Computed values

At the r²SCAN on HSE06 geometries level, the H interstitial in bixbyite yttrium sesquioxide (charge 0, spin 1/2, about C3 symmetry, nucleus: O with 4 Y at 2.26 to 2.32 Å and 1 H at 2.44 Å, 2.44 Å from the atom with the most spin, mean of 3 alike) (remark: this charge is never the stable one; in a test radical the isotropic part was over 25% off the all-electron value) shows a Fermi contact hyperfine coupling a$_{iso}$ of ¹⁷O of -22.2 MHz and a ¹⁷O dipolar hyperfine coupling T (A∥ = a$_{iso}$ + 2T) of -13.0 MHz.

At the HSE06 hybrid DFT level, La on Zr's site in HfZrO4 in Pc (polar orthorhombic phase, Hf and Zr in alternate (001) planes, charge 0, spin 1/2, about C1 symmetry, nucleus: O with 2 Zr at 2.03 to 2.18 Å and 1 Hf at 2.13 Å, 4.56 Å from the atom with the most spin) (remark: a lower, rearranged state exists) shows a Fermi contact hyperfine coupling a$_{iso}$ of ¹⁷O of -2.40 MHz, a ¹⁷O dipolar hyperfine coupling T (A∥ = a$_{iso}$ + 2T) of -2.84 MHz, a ¹⁷O quadrupole coupling constant of 1.44 MHz, an asymmetry of the EFG tensor of 0.79, an atomic spin population (Voronoi partitioning) of 0.015 electrons and an integrated p spin density inside the atomic PAW sphere of 0.014 electrons.

According to r²SCAN on HSE06 geometries, the vacancy-Si pair ($\mathrm{V_{O}}$–$\mathrm{Si_{Hf}}$) in monoclinic hafnium(IV) oxide in P2$_1$/c, No. 14 (charge +1, spin 1/2, on the O site with 3 Hf at a mean 2.08 Å, about C1 symmetry, nucleus: O with 4 Hf at 2.11 to 2.30 Å, 2.11 Å from the atom with the most spin) (remark: this charge is never the stable one; in a test radical the isotropic part was over 25% off the all-electron value) has a Fermi contact hyperfine coupling a$_{iso}$ of ¹⁷O of -13.1 MHz and a ¹⁷O dipolar hyperfine coupling T (A∥ = a$_{iso}$ + 2T) of -1.95 MHz.

At the HSE06 hybrid DFT level, a Ga monovacancy in monoclinic gallium sesquioxide (charge +2, spin 3/2, on the Ga site with 4 O at a mean 1.84 Å, about C1 symmetry, nucleus: O with 1 O at 1.31 Å, 6.47 Å from the atom with the most spin) (remark: a lower, rearranged state exists; the state is in doubt; the ground state is unsure) shows a Fermi contact hyperfine coupling a$_{iso}$ of ¹⁷O of -18.1 MHz, a ¹⁷O dipolar hyperfine coupling T (A∥ = a$_{iso}$ + 2T) of -35.3 MHz, a ¹⁷O quadrupole coupling constant of 16.6 MHz, an asymmetry of the EFG tensor of 0.73, an atomic spin population (Voronoi partitioning) of 0.627 electrons and a N$_s$↑ − N$_s$↓ in the atom's PAW sphere of 0.011 electrons.

At the r²SCAN on HSE06 geometries level, a Mg monovacancy in magnesium monoxide in Fm$\bar{3}$m, No. 225 (charge 0, spin 1, about D4h symmetry, nucleus: O with 6 Mg at 2.08 to 2.15 Å, 2.94 Å from the atom with the most spin, mean of 8 alike) (remark: HSE06, which gave the structure, may spread the hole too far; in a test radical the isotropic part was over 25% off the all-electron value) shows a Fermi contact hyperfine coupling a$_{iso}$ of ¹⁷O of -1.90 MHz and a ¹⁷O dipolar hyperfine coupling T (A∥ = a$_{iso}$ + 2T) of -2.94 MHz.

At the HSE06 hybrid DFT level, B on Si's site in HfSiO4 in I41/amd (charge 0, spin 1/2, about Cs symmetry, nucleus: O with 1 B at 1.63 Å and 2 Hf at 2.30 to 2.37 Å, with the most spin) shows a Fermi contact hyperfine coupling a$_{iso}$ of ¹⁷O of -53.7 MHz, a ¹⁷O dipolar hyperfine coupling T (A∥ = a$_{iso}$ + 2T) of -128 MHz, a ¹⁷O quadrupole coupling constant of -13.5 MHz, an asymmetry of the EFG tensor of 0.46, an atomic spin population (Voronoi partitioning) of 0.860 electrons and a N$_s$↑ − N$_s$↓ in the atom's PAW sphere of 0.013 electrons.

At the r²SCAN on HSE06 geometries level, a substitutional Sn impurity at the Si site in α-quartz silicon(IV) oxide in P3$_2$21, No. 154 (charge -1, spin 1/2, about C1 symmetry, nucleus: O with 1 Si at 1.59 Å and 1 Sn at 2.03 Å, 2.03 Å from the atom with the most spin) (remark: a lower, rearranged state exists; in a test radical the isotropic part was over 25% off the all-electron value) shows a Fermi contact hyperfine coupling a$_{iso}$ of ¹⁷O of -129 MHz and a ¹⁷O dipolar hyperfine coupling T (A∥ = a$_{iso}$ + 2T) of -28.8 MHz.

According to HSE06 hybrid DFT, a Zr monovacancy in zircon-type ZrSiO$_4$ (charge +1, spin 1/2, about C1 symmetry, nucleus: O with 1 Si at 1.63 Å and 2 Zr at 2.11 to 2.32 Å, 2.77 Å from the atom with the most spin) (remark: the state is in doubt) has a Fermi contact hyperfine coupling a$_{iso}$ of ¹⁷O of -5.70 MHz, a ¹⁷O dipolar hyperfine coupling T (A∥ = a$_{iso}$ + 2T) of -5.19 MHz, an atomic spin population (Voronoi partitioning) of 0.027 electrons, a N$_s$↑ − N$_s$↓ in the atom's PAW sphere of 0.001 electrons and an integrated p spin density inside the atomic PAW sphere of 0.025 electrons.

At the HSE06 hybrid DFT level, a substitutional As impurity at the Zr site in baddeleyite (zirconium(IV) oxide) (charge 0, spin 1/2, about C1 symmetry, nucleus: O with 1 As at 1.81 Å and 2 Zr at 2.16 to 2.21 Å, 1.81 Å from the atom with the most spin) (remark: this charge is never the stable one) shows a Fermi contact hyperfine coupling a$_{iso}$ of ¹⁷O of -44.9 MHz, a ¹⁷O dipolar hyperfine coupling T (A∥ = a$_{iso}$ + 2T) of -22.3 MHz, a ¹⁷O quadrupole coupling constant of -6.50 MHz, an asymmetry of the EFG tensor of 0.26, an atomic spin population (Voronoi partitioning) of 0.127 electrons and a N$_s$↑ − N$_s$↓ in the atom's PAW sphere of 0.006 electrons.

According to DD-PBE0 on HSE06 geometries, a Ga monovacancy in indium gallium zinc oxide in P2/m, No. 10 (Ga and Zn ordered in rows, charge -2, spin 1/2, about Cs symmetry, nucleus: O with 2 Ga at 1.91 Å and 1 Zn at 1.99 Å, 2.59 Å from the atom with the most spin, mean of 2 alike) (remark: this charge is never the stable one; a lower, rearranged state exists; the state is in doubt) has a Fermi contact hyperfine coupling a$_{iso}$ of ¹⁷O of -7.19 MHz, a ¹⁷O dipolar hyperfine coupling T (A∥ = a$_{iso}$ + 2T) of -6.92 MHz, a ¹⁷O quadrupole coupling constant of 4.88 MHz and an atomic spin population (Voronoi partitioning) of 0.035 electrons.

At the DD-PBE0 on HSE06 geometries level, a substitutional Ca impurity at the In site in bixbyite diindium trioxide in Ia$\bar{3}$, No. 206 (charge +1, spin 1, on the In site with 6 O at a mean 2.18 Å, about Ci symmetry, nucleus: O with 4 In at 2.14 to 2.32 Å, 2.68 Å from the atom with the most spin, mean of 2 alike) (remark: a lower, rearranged state exists) shows a Fermi contact hyperfine coupling a$_{iso}$ of ¹⁷O of -7.48 MHz, a ¹⁷O dipolar hyperfine coupling T (A∥ = a$_{iso}$ + 2T) of -10.7 MHz, a ¹⁷O quadrupole coupling constant of -1.89 MHz and an atomic spin population (Voronoi partitioning) of 0.123 electrons.

At the DD-PBE0 on HSE06 geometries level, a substitutional P impurity at the Al site in sapphire (aluminum(III) oxide) (charge -1, spin 1/2, about C3 symmetry, nucleus: O with 3 Al at 1.84 to 1.94 Å and 1 P at 1.88 Å, 1.88 Å from the atom with the most spin, mean of 3 alike) shows a Fermi contact hyperfine coupling a$_{iso}$ of ¹⁷O of 3.42 MHz, a ¹⁷O dipolar hyperfine coupling T (A∥ = a$_{iso}$ + 2T) of -6.82 MHz, a ¹⁷O quadrupole coupling constant of 1.93 MHz and an atomic spin population (Voronoi partitioning) of 0.038 electrons.